Simulation summary

[r²SCAN] (113) twin-boundary diffusion of interstitial C in C54 TiSi2, a, b, c in order of increasing length (remark: not checked against measurements): [1-10] migration barrier = 1.59 eV, in-plane migration barrier perpendicular to [1-10] = 1.87 eV, lowest activation energy for migration along the boundary minus that in the bulk = 0.62 eV, migration barrier in the easiest direction minus the bulk's, plus the segregation energy = -1.20 eV
[r²SCAN] RhAl (space group Pm-3m), In migration by the vacancy mechanism, on Al's site, paired with a vacancy of Al (remark: not checked against measurements; activation energies built on it missed their lab check): migration barrier in all three dimensions = 2.28 eV, peak energy of the highest impurity–vacancy exchange step, measured from the most strongly bound impurity–vacancy pair = 2.28 eV
[optB86b-vdW on r²SCAN geometries] Al3Ru2 (space group I4/mmm, no. 139), vacancy-mediated migration of Ti, substitutional on the Ru site, paired with V_Ru (remark: not checked against measurements; a structure wasn't relaxed in its final electronic state; an upper bound; activation energies built on it missed their lab check): Em in the (001) plane = 2.99 eV, upper bound on the 3D migration barrier = 7.76 eV, peak energy of the highest impurity–vacancy exchange step, measured from the most strongly bound impurity–vacancy pair = 1.78 eV